PET-OMat-S (machine-learned potential) gives Pd5PtCu4 (P2/m) a bulk modulus of 163 GPa.

r²SCAN+SOC gives tetragonal Ca3Pd2Ag(110) (P4/mmm) (5.0 Å thin film) a surface energy of 0.68 J/m2.

BLYP+D3 predicts that a neutral O vacancy (site 5 of 5) in K2N2O5 (P1) (54-atom cell) has a net spin moment of the cell of 2 μB and a largest spin moment on one atom of 1.195 μB.

DFT (LDA) gives neutral Se_Te (next to 2 Mg and 2 Zn) in monoclinic MgZn3SeTe3 (Cm) (calculated in a cell of 32 atoms) a theoretical widest gap near the Fermi level of 0.843 eV and a theoretical gap between filled and empty levels of 0.843 eV.

MS2 gives rhombohedral MgCu2Se2(10-11) (R-3m) (10.0 Å thin film) (remark: doubtful: it includes the strain energy of another functional's geometry) a surface energy of 0.47 J/m2.

HSE12s predicts that the (311) surface of Pt (Fm-3m) (7.1 Å film) has a density of states within about 0.2 eV of the Fermi level of 0.949 states/eV per atom.

r²SCAN+SOC predicts that rhombohedral Sc4IrCu2Al (R-3m) has a density of states within about 0.4 eV of the Fermi level of 0.563 states/eV per atom.

LDA+U predicts that a neutral O interstitial in Fe3C (P6322) (24-atom cell) has a density of states within about 0.4 eV of the Fermi level of 0.489 states/eV per atom, a spin polarisation near the Fermi level of -50.65 %, a net spin moment of the cell of 48.46 μB and a largest spin moment on one atom of 2.900 μB.